DFT results

strontium orthogermanate (Sr2GeO4) (space group Fddd), Si on the Ge site, 1 in 4
functional: DFT (r2SCAN)
unit-cell edge length a: 6.535 Å
b-axis lattice constant: 10.39 Å
unit-cell edge length c: 13.03 Å
average distance from the dopant site to its 4 nearest neighbors: 1.648 Å
volume change per atom: -1.438 %

As1 Te1 U1 (100) (space group P4/nmm), 6.1 Å film
functional: DFT-PBEsol
magnetization M: 0.78 μ_B/atom